| crystal | system | theory | remark | result |
|---|---|---|---|---|
| Fe_3/TiN(111)-Ti (clean surface, Ti-terminated) | lowest-energy structure found, unreacted with the surface | GGA-PBEsol | the same calculation in r2SCAN+rVV10 missed its lab check; the slab's magnetism may be an artefact | energy gain per atom on clustering of isolated adatoms (positive if clustering is favourable) 0.30 eV; ΔE for detaching one adatom to infinite separation on the surface 0.54 eV; formation energy per atom with respect to bulk metal 0.67 eV; per-atom atomization energy of the supported cluster, to free atoms and the bare surface 4.99 eV |
| cluster of 3 In atoms on the 2×1-reconstructed Si(100) surface with one H adsorbed on each dimer atom | lowest-energy structure found, unreacted with the surface | GGA-PBEsol | the same calculation in r2SCAN+rVV10 missed its lab check; rests on an intact structure that is metastable against reacting with the surface; the flat form isn't level | energy gain per atom on clustering of isolated adatoms (positive if clustering is favourable) 0.23 eV; ΔE for detaching one adatom to infinite separation on the surface 0.51 eV; per-atom atomization energy of the supported cluster, to free atoms and the bare surface 1.68 eV |
| Ir cluster (n = 3) deposited on α-cristobalite SiO2(101) with 4.9 Q³ (single) silanols per nm² | lowest-energy structure found, unreacted with the surface | GGA-PBEsol | the same calculation in r2SCAN+rVV10 missed its lab check; may include a change of the surface itself; rests on an intact structure that is metastable against reacting with the surface | energy gain per atom on clustering of isolated adatoms (positive if clustering is favourable) 1.98 eV; ΔE for detaching one adatom to infinite separation on the surface 3.38 eV |